DFT results

amorphous In-Zn-O (In:Zn = 1:1) containing one interstitial N2 molecule, at a site beside a void where it rests at charge 0 as an N2 molecule, with N bonded to Zn at 2.37 Å, and N bonded to Zn at 2.17 Å, Zn at 2.36 Å, Fermi level at the conduction band minimum, against N2 gas; DFT-HSE06 (remark: a learned potential made the glass; not checked against measurements; without dispersion; one site in one model); formation energy at charge 0 2.67 eV
CHCHCHCHC* → CHCHCH* + CHC* on Al/Ir-terminated IrAl(110); RPBE//rev-vdW-DF2 (remark: not checked against measurements); energy of reaction with all species adsorbed separately -0.24 eV
bare W(110), H2O adsorbed on a full inhibitor layer of (dimethylamino)trimethylsilane (bound by SiMe3(NMe2) → SiC5H14N* + ½ H2; 2.0 per nm²), 1.48 nm² cell; optB88-vdW//r2SCAN+rVV10 (remark: r2SCAN+rVV10 missed its lab check on layers' densities and losses); molecular adsorption energy, E(surface + molecule) − E(surface) − E(molecule) -0.26 eV
sinoite (Si2ON2), point defect Rh_Si; DFT-HSE06; r_min(Rh–O), charge state q = +1 1.79 Å; Rh displacement from the ideal lattice site, charge state +1 0.20 Å; r_min(Rh–O), charge state q = 0 1.88 Å; Rh displacement from the ideal lattice site, charge state 0 0.27 Å; r_min(Rh–O), charge state q = -1 1.96 Å; Rh displacement from the ideal lattice site, charge state -1 0.40 Å
BF3/Mo(110) adsorption system; rev-vdW-DF2; ΔE_ZPE upon adsorption -0.02 eV; q_Bader(ads) -0.82 e; work function shift on adsorption at 1 adsorbate per 1.12 nm² 0.18 eV; highest harmonic vibrational frequency of the adsorbate 1022 cm-1
an N dangling bond (backed by three Ga) near the interface of Al2O3 on GaN(0001), 1.1 Å into the GaN from interface 2, the N face, (000-1), of GaN against Al2O3, total charge +1, reaction: among the atoms of N-H + H on an anion, a step that breaks N-H, Al-O, Al-O, Al-O and O-H and forms N-H, Al-O, O-Al, Al-O and O-H; DFT-HSE06 (remark: one path at one site in one model; a more direct path may be much lower; not checked against measurements); forward reaction barrier 0.99 eV; back-reaction barrier, E_b,rev 1.24 eV
Ir(acac)3 adsorbed on Ir(211), acac: acetylacetonate; r2SCAN+rVV10//rev-vdW-DF2 (remark: the same calculation in rev-vdW-DF2 missed its lab check); surface binding energy of the adsorbate, E_b (negative if bound) -3.99 eV; formation energy referenced to solid Ir and gas-phase CH4, H2O and H2 15.33 eV
Ru (0001), bare, reaction Hf(NMe2)4 → Hf(NMe2)3* + NMe2* (Hf(NMe2)4 = tetrakis(dimethylamido)hafnium) at a full inhibitor layer of thiophene (bound by thiophene → C4H4S*; 2.5 per nm²), 1.57 nm² cell; optB88-vdW//r2SCAN+rVV10 (remark: not checked against measurements; from a constrained structure, not a true saddle); transition-state level, with the zero of energy at the separated reactants 1.54 eV; energy barrier with respect to the adsorbed state 2.63 eV; shift of the transition-state energy by the inhibitor, inhibited less uninhibited surface, each at its best site 4.10 eV
the aqueous cleavage of the Hf-N bond of Hf(NH2)3-NHHf(NH2)3 (a cluster model of a nitrogen-rich nitride of Hf) by HF2⁻, 3 further explicit waters, etchant at 1 mol/L, a path on which the metal first binds the new group; ωB97M-V/SMD//B3LYP-D4 (remark: this method missed its lab check; includes the metal's uptake of water; the metal may hold too few waters; forms with a further bridge, which can be much lower, were left out); E_elec(RC) rel. to isolated reactants -458.1 kJ/mol; relative electronic energy of TS1 (Hf–F bond forming, separated reactants = 0) -464.8 kJ/mol; relative electronic energy of IM1 with the bond uncleaved and a new non-water group on the metal center (separated reactants as zero) -524.5 kJ/mol; relative electronic energy of TS2 (Hf–F bond forming, separated reactants = 0) -478.2 kJ/mol; IM2 electronic energy vs. isolated reactants (non-water ligand added to metal, target bond unbroken) -551.3 kJ/mol; electronic energy ΔE of the third TS (transfer of H) measured from the isolated reactants -524.0 kJ/mol
substitutional As on one Si site 5.1 Å below the Si-terminated PtSi(011) surface, axes b < a < c; BEEF-vdW on rescaled rev-vdW-DF2 geometries (remark: the same calculation in rev-vdW-DF2 missed its lab check on pure metals); As-on-Si defect formation energy E_f (chemical potentials: gas-phase AsH3 − 3/2 H2 for As, elemental solid for Si) 0.39 eV
glassy InGaZnO4, O atom (bonded to 2 In, 1 Ga and 1 Zn; 2.78 Å from the defect) at an O vacancy holding one H (charge +1; as H on metal; the missing O was bonded to 3 In and 1 Zn; nearest metals Zn at 1.8 Å, In at 2.2 Å, In at 2.3 Å, In at 2.5 Å and Zn at 3.0 Å); DFT-r2SCAN (remark: not checked against measurements; a learned potential made the glass; without the cell's charged background, about 0.2 eV higher per unit of positive charge; with the core hole its sign may differ); O 1s binding energy shift in the initial-state approximation, relative to the O mean in the pristine film 0.20 eV; change in the atom's initial-state O 1s binding energy on introducing the defect 0.13 eV
a-InGaZnO (In:Ga:Zn = 1:1:4), Zn atom (bonded to 4 O; 3.70 Å from the defect) at interstitial H (charge -1; as a hydroxyl; nearest metals Zn at 2.3 Å, In at 2.6 Å, Ga at 2.7 Å, In at 2.8 Å and Ga at 2.8 Å); DFT-r2SCAN (remark: not checked against measurements; a learned potential made the glass; it may ionize in a larger cell; metals trap two of the electrons, and in HSE06 such forms are almost never as stable as charge +1; without the cell's charged background, about 0.2 eV higher per unit of positive charge; with the core hole its sign may differ); Zn 1s binding energy shift in the initial-state approximation, relative to the Zn mean in the pristine film -0.19 eV; change in the atom's initial-state Zn 1s binding energy on introducing the defect 0.03 eV
reaction Ti(N(CH3)2)2(NH2)Cl* → Ti(N(CH3)2)2(NH)Cl* + H* on N/Ti-terminated TiN(100); harmonic transition-state theory on r2SCAN+rVV10//rev-vdW-DF2 (remark: the same calculation in rev-vdW-DF2 missed its lab check on barriers); log10 k_f(200 °C) in s⁻¹ 1.7; log10 k_f(300 °C) in s⁻¹ 3.6; log10 k_f(400 °C) in s⁻¹ 5.0; log10 of the site-normalized backward rate constant in s⁻¹ at unit coverages, 300 °C 4.7
Gd-doped monoclinic HfO2 (P21/c) with Gd on 12.5% of cation sites and charge-compensating vacancies on 3.12% of O sites, clamped to the polar phase's (001) plane at 0% biaxial strain, in its own lowest orientation, one quasi-random Hf28Gd4O62 cell; r2SCAN+rVV10; effective coordination number of Gd 6.7; average bond length of Gd 2.306 Å; effective coordination number of Hf 6.5; average bond length of Hf 2.119 Å; effective coordination number of O 3.3; average bond length of O 2.132 Å
the gas-phase dissociation GaH2(SiMe3)⁺ → GaH2 + SiMe3⁺; ωB97M-V//ωB97X-D3(BJ) (remark: not checked against measurements); ΔE_diss(0 K) 1.07 eV
O2 adsorbed on β-Si3N4(0001) with 6.0 NH2 and 6.0 NH per nm², coverage 0.67 per nm², intact; r2SCAN+rVV10; shortest non-bonded adsorbate O to surface N distance 3.24 Å; largest Δd(O-O) on adsorption 0.001 Å
S substituting for Al at the metastable form of the coincidence interface of RuAl(110) with O-terminated α-quartz SiO2(0001), one solute atom per 1.26 nm², matched at 10:6 surface cells, rotated by 0°, SiO2 strained by 1.1% and -1%; DFT-r2SCAN (remark: not checked against measurements; an idealized interface, with no sites tried inside the SiO2; the partner has distorted; the clean interface may be only metastable; may not be fully relaxed; the host has moments that may be an artifact; the interface was relaxed in a higher electronic state; the conductor would break within itself first; the fracture surfaces are metastable; the bare oxygen-rich face may have a lower form); bulk-to-free-surface segregation energy of a substitutional solute, bulk RuAl to RuAl fracture surface (negative ⇒ segregation favoured) -2.67 eV
amorphous SiO2 with 4.1 OH per nm², C atom (in C2H7NSi; bonded to 3 H and N; one of 2 alike) of the adsorbed product of the step O-H* + O-SiH(NMe2)2* → (O)2SiH(NMe2)* + HNMe2 (earlier: SiH(NMe2)3 binds at O-H and loses NMe2 as HNMe2), coverage 0.69 per nm²; HSE06 ΔSCF on r2SCAN+rVV10 geometries (remark: its lab check passed, but had no case like this; one small patch, and a learned potential made the glass; the surface is metastable, as it has a lower form; the product may have lower forms); C 1s binding energy (referenced to the vacuum level of the adsorbate-free surface, calibrated to one measured line) 291.46 eV
Al(N(CH3)2)3Cl adsorbed on Al-terminated θ-CuAl2(001); RPBE//rev-vdW-DF2 (remark: the same calculation in rev-vdW-DF2 missed its lab check); ΔE_form, energy zero set by solid Al and CH4, NH3, HCl and H2 gases 4.10 eV
a-InGaZnO (In:Ga:Zn = 4:1:1), In atom (with a share of the trapped electrons; neighbours O at 2.14, 2.15, 2.20 and 2.22 Å; nearest metal In at 3.02 Å; 1.61 Å from the defect) at an O vacancy (charge 0; the missing O was bonded to 4 In; nearest metals In at 1.6 Å, In at 2.0 Å, In at 2.2 Å, In at 2.6 Å and Ga at 3.7 Å); DFT-r2SCAN (remark: such values missed their lab check, which had only other elements; a learned potential made the glass; it may ionize in a larger cell); ¹¹⁵In C_Q 192 MHz; electric field gradient asymmetry parameter 0.77
B2 MgAg (Pm-3m, cubic); TASK (remark: not checked against measurements); product of bulk resistivity and electron mean free path, ρ₀λ, for constant mean free path 9.41 ×10⁻¹⁶ Ω m²
intermediate in the aqueous oxidation of the Si-Si bond of Si(SiH3)(NH2)(OH)-SiH3 (a cluster model of silicon with nitrogen) by peracetic acid, 3 further explicit waters, etchant at 1 mol/L, multistep oxidation; at this point: adduct; B3LYP-D4/C-PCM; Si-Si bond distance (bond to the leaving group) 2.364 Å
wurtzite GaN (P63mc, hexagonal), point defect B_Ga, charge 0, C3v symmetry, local vibrational mode: the highest of 4, 2-fold degenerate; HSE06 at r2SCAN's lattice (remark: may lie within the host's longitudinal optical band); harmonic frequency ω 776 cm-1
one excess Ru atom in hydrogenated a-SiN at 20 at.% H, charge -1, Fermi level at mid-gap, mean over cells' lowest sites; DFT-r2SCAN (remark: not checked against measurements; the glass is a bond-switching model; the glass settled further in some cells); heat of solution relative to bulk Ru 2.30 eV; E_sol vs. isolated Ru atom -3.97 eV
amorphous In-Ga oxide (In:Ga = 1:5), O atom (bonded to 2 In and 2 Ga at 1.94 to 2.41 Å), defect-free, quenched sample 1; DFT-r2SCAN (remark: such values missed their lab check; a learned potential made the glass); ¹⁷O quadrupolar coupling constant C_Q -1.52 MHz; electric field gradient asymmetry parameter 0.85
AlN (P63mc), wurtzite structure, under a constant hydrostatic pressure of 8 GPa, in tension along [0001], other stresses relaxed, stress and strain counted from the hydrostatic state; HSE06 on r2SCAN geometries (remark: on a coarse k-mesh that may miss the band edges); E_g at σ_max(r2SCAN) 3.68 eV
cleavage of the RuF2–Cl bond in gas-phase RuF2Cl; PBE0-D3(BJ)//ωB97X-D3(BJ) (remark: not checked against measurements); BDE at 0 K 2.52 eV
amorphous In-Ga-Zn oxide (In:Ga:Zn = 5:1:6), In atom (bonded to 5 O; 2.78 Å from the defect) at interstitial H (charge +1; as a hydroxyl; nearest metals Zn at 2.2 Å, Zn at 2.3 Å, Zn at 2.4 Å, In at 2.8 Å and In at 2.9 Å); DFT-r2SCAN (remark: such values missed their lab check, which had only other elements; a learned potential made the glass); ¹¹⁵In C_Q 319 MHz; electric field gradient asymmetry parameter 0.49
diamond cubic Si, point defect Nb_Si, charge -1, spin 1, about Td symmetry, nucleus: Nb with 4 Si at 2.50 Å, part of the defect and with the most spin; DFT-HSE06 (remark: transition-metal guests' couplings missed their lab check; much of the isotropic part may be the PAW potential's error; the PAW potential put a test molecule's isotropic part far off; the orbital term is left out, and may be large); isotropic part of the ⁹³Nb hyperfine tensor -32.6 MHz
clean Si-Co-Si trilayer-terminated CoSi2(111), surface Si atom (bonded to 3 Co and Si, and to W of the adsorbate; level with the adsorbate-free surface's top heavy atom; one of 2 alike) beside reacted W(CO)6 (split into C5O5W (on Co and Si) and CO (on Co)), coverage 0.91 per nm²; r2SCAN+rVV10 (remark: other products may be lower); shortest Si-Co bond distance 2.25 Å; largest bonded Si–Co distance 2.29 Å; Si–Si bond length 2.59 Å; surface–adsorbate Si–W bond length 2.93 Å
OSG (SiCOH) with one methyl group per three Si atoms (modeled as Si30C10O55H30), reaction Si-O + HF → Si-F + H-O of one molecule with one Si-O bond, at one 1.63 Å bond picked for a low transition state, with the attacked Si bonded to 4 O, and the leaving O to 2 Si at an angle of 127° to the bond; transition-state theory on r2SCAN+rVV10 (remark: not checked against measurements; the glass is a bond-switching model; no tunnelling or back reaction); log10 of the attempt frequency in s⁻¹ at 25 °C, including the zero-point energy factor 13.1; base-10 logarithm of the unimolecular rate constant in s⁻¹ for reaction of the pre-reactive complex at 400 °C 3.8; lg r at 400 °C (reaction frequency r per bond in s⁻¹, gas uptake equilibrated at 1 bar) 1.2; log10 of the attempt frequency in s⁻¹ at 400 °C, including the zero-point energy factor 12.2; base-10 logarithm of the unimolecular rate constant in s⁻¹ for reaction of the pre-reactive complex at 900 °C 7.1; lg r at 900 °C (reaction frequency r per bond in s⁻¹, gas uptake equilibrated at 1 bar) 3.1
MoP (P-6m2), free-standing 1.11 nm thick (0001) film, 7 atomic layers, both faces Mo-terminated, with 5.5 O atoms/nm² adsorbed in an ordered layer on the top face, 300 K, current along [1-100]; RPBE on rescaled r2SCAN geometries (remark: not checked against measurements); Sharvin conductance per unit width 7.94 G₀/nm; area-specific ballistic conductance G_bal/A 0.550 ×10¹⁵ S/m²; per-area ballistic conductance ratio (G/A)/(G/A)_bulk 0.921; conductivity relative to bulk at the same constant relaxation time 0.416; ballistic conductance relative to the clean film along the same crystal direction 0.842